- HfCrSi2C4 (P3m1): HSE06 computed band gap 1.06 eV
- KClF6 (R-3), +0.75% uniaxial strain along [11-20]: HSE06 computed band gap 4.44 eV
- cesium lithium magnesium oxide CsLiMgO₂ (C2/m): r2SCAN computed band gap 4.33 eV
- intermetallic Ti₃Pt₂CoAl₃ (P6̄2m): HSE06 computed band gap 0.00 eV
- Sc₂SbTe (R3m): HSE06 computed band gap 0.00 eV
- niobium vanadium oxide NbVO₅ (Pmn2₁), (001)-plane biaxial strain: +2.4%: rev-vdW-DF2 computed band gap 1.80 eV
- SiGe (P-6m2), +0.5% biaxial strain in the (0001) plane: r2SCAN computed band gap 0.58 eV [measured: Si0.5Ge0.5 (alloy, amorphous): optical gap 1.43 eV (film, hydrogenated a-Si,Ge:H, about 50 at.% Ge, magnetron sputtered, Tauc plot)]
- intermetallic Zr₂AgCd (P4/mmm): HSE06 computed band gap 0.00 eV